DFT results

formula & theory & remark & result \\
\hline
P-3m1 MgO2H2(0001) on P-3m1 HfS2(0001) & r2SCAN+rVV10 with HSE06 band edges & - & VBO (MgO2H2 relative to HfS2) 0.67 eV; CBO (MgO2H2 relative to HfS2) 5.37 eV \\
interface of InP0.4375Sb0.5625 with In0.4375Al0.5625Sb (substrate: InAs0.5625Sb0.4375(001)) & HSE06 with spin–orbit coupling & - & CBO (In0.4375Al0.5625Sb relative to InP0.4375Sb0.5625) 0.870 eV; VBO (InP0.4375Sb0.5625 relative to In0.4375Al0.5625Sb) -0.058 eV; calculated bandgap of InP0.4375Sb0.5625 0.328 eV; calculated bandgap of In0.4375Al0.5625Sb 1.140 eV \\
interface of germanium with In0.125Al0.875P (substrate: Ge(110)) & HSE06 with spin–orbit coupling & - & VBO (Ge relative to In0.125Al0.875P) 1.495 eV; calculated bandgap of Ge 0.716 eV; calculated bandgap of In0.125Al0.875P 2.091 eV \\
a-Ti0.8Ca0.2O1.8/silicon heterojunction & dielectric-dependent PBE0 & a learned potential made the glass; this method failed its lab check & calculated forbidden gap width of the dielectric 4.924 eV \\
amorphous SiO2/largely crystalline HfO2 with an oxide layer whose cations are 75% Eu and 25% Ga & DFT-r2SCAN & a learned potential made the glass & Vth shift -0.338 V; increase in total thickness (Δd) 2.546 Å; E_form per cation w.r.t. crystalline oxide -0.088 eV \\
silver (100)/tetragonal germanium dioxide (100) interface & r2SCAN+rVV10 with HSE06 band edges & this method failed a lab check: a barrier's change between two metals on one substrate & Schottky barrier height for electrons -0.37 eV; Schottky barrier height for holes 4.12 eV \\
cubic gallium nitride (110) on a silver sulfate (011) substrate & r2SCAN+rVV10 with HSE06 band edges & - & VBO (GaN relative to Ag2SO4) 1.04 eV; CBO (GaN relative to Ag2SO4) 0.88 eV \\
RuSc on top of a-HfSiO4 & DFT-r2SCAN & a learned potential made the glass; this method failed a lab check: effective work function on HfO₂ & eWF 3.955 eV \\